Simulation summary

Within PBEsol+SOC, VW3S7Te (P3m1) is found to have a density of states within about 0.4 eV of the Fermi level of 0.191 states/eV per atom, a largest spin moment on one atom of 0.700 μB and a largest orbital moment on one atom, in size of 0.003 μB. orthorhombic GaAlIn2Sc8 (Imm2) (+4.5% equibiaxial strain in (100)) was studied in GGA-PBEsol, where its density of states within about 0.4 eV of the Fermi level equals 1.161 states/eV per atom, its energy relative to the unstrained cell equals 29.64 meV/atom and its mean in-plane stress, positive in tension equals 4.295 GPa. MoTi3NiSi7 (Pmm2) (on the lattice of MoCo3NiSi7) was studied in vdW-DF2, where its density of states within about 0.4 eV of the Fermi level equals 0.484 states/eV per atom. monoclinic Ga2Al6P6BiSb (Cm) was studied in GGA-PBEsol (remark: doubtful: the average over energy may be far from the value at the Fermi level itself, and can even change the other way), where its density of states within about 0.4 eV of the Fermi level equals 0.123 states/eV per atom. hexagonal ZnAl5Ag12 (P-62m) was studied in GGA-PBEsol, where its density of states within about 0.4 eV of the Fermi level equals 0.206 states/eV per atom. rhombohedral In3Ni8Ag (R3m) (lattice parameters set to AgCu8In3 values) was studied in r²SCAN, where its density of states within about 0.4 eV of the Fermi level equals 1.075 states/eV per atom, its spin polarisation near the Fermi level equals -40.60 % and its largest spin moment on one atom equals 0.416 μB. Within LDA, Hf4CO (Imma) is found to have a density of states within about 0.4 eV of the Fermi level of 0.604 states/eV per atom. Within optPBE-vdW, orthorhombic IrMnSrAs2 (F222) is found to have a density of states within about 0.4 eV of the Fermi level of 0.535 states/eV per atom and a largest spin moment on one atom of 2.697 μB. MnZn2Al6 (P-62c) was studied in GGA-PBEsol, where its density of states within about 0.4 eV of the Fermi level equals 0.413 states/eV per atom, its spin polarisation near the Fermi level equals 4.94 % and its largest spin moment on one atom equals 0.453 μB. orthorhombic ZnNiPt2 (Pmmm) (nonmagnetic calculation) was studied in r²SCAN-L, where its density of states within about 0.4 eV of the Fermi level equals 1.290 states/eV per atom and its energy relative to the ferromagnetic start equals 89.77 meV per Ni atom. Within mBEEF, orthorhombic NiZrGe (Pnma) (+3% strain applied along the [100] axis) is found to have a density of states within about 0.4 eV of the Fermi level of 0.426 states/eV per atom. monoclinic ordered WTe1.75S0.25 (Pm) (+0.75% equibiaxial strain in (001)) was studied in rVV10, where its density of states within about 0.4 eV of the Fermi level equals 0.306 states/eV per atom, its energy relative to the unstrained cell equals 1.490 meV/atom and its mean in-plane stress, positive in tension equals 1.111 GPa. Within r²SCAN-L, G-phase Al12Mn is found to have a density of states within about 0.4 eV of the Fermi level of 0.291 states/eV per atom. Within GGA-PBEsol, Zr4NiPt3Ge4 (Pm) is found to have a density of states within about 0.4 eV of the Fermi level of 0.331 states/eV per atom. rhombohedral HfCdCu3O6 (R3m) was studied in vdW-DF-C09, where its density of states within about 0.4 eV of the Fermi level equals 0.907 states/eV per atom and its largest spin moment on one atom equals 0.001 μB. tetragonal Nb2CoLaO7Br (P4/mmm) was studied in GGA-PBEsol, where its density of states within about 0.4 eV of the Fermi level equals 0.373 states/eV per atom, its spin polarisation near the Fermi level equals -63.52 % and its largest spin moment on one atom equals 2.421 μB. orthorhombic Ni2Y7TeSe (Imm2) was studied in GGA-PBEsol, where its density of states within about 0.4 eV of the Fermi level equals 0.919 states/eV per atom. Within rev-vdW-DF2, In6PBi2Sb3 (Cm) is found to have a density of states within about 0.4 eV of the Fermi level of 0.109 states/eV per atom. monoclinic Ni2Co2Ti3ZrGe4 (Pm) (at p = 3 GPa) was studied in SOGGA11, where its density of states within about 0.4 eV of the Fermi level equals 0.744 states/eV per atom. Within vdW-DF2, trigonal Sn3TaS2Se6 (P3m1) (at p = 4.5 GPa) is found to have a density of states within about 0.4 eV of the Fermi level of 0.205 states/eV per atom. Within GGA-PBEsol, W3MoN4 (Cm) is found to have a density of states within about 0.4 eV of the Fermi level of 0.525 states/eV per atom. Within rev-vdW-DF2, trigonal Ti4S6SeTe (P3m1) is found to have a density of states within about 0.4 eV of the Fermi level of 0.386 states/eV per atom. Within rev-vdW-DF2, Nb3SnS5Se3 (P3m1) (at 1.5 GPa) is found to have a density of states within about 0.4 eV of the Fermi level of 0.501 states/eV per atom. Within rev-vdW-DF2, Hf3PtS4Te4 (P2/m) (+1% biaxial strain in the (100) plane) is found to have a density of states within about 0.4 eV of the Fermi level of 0.324 states/eV per atom, an energy relative to the unstrained cell of 1.581 meV/atom and a mean in-plane stress, positive in tension of 1.002 GPa.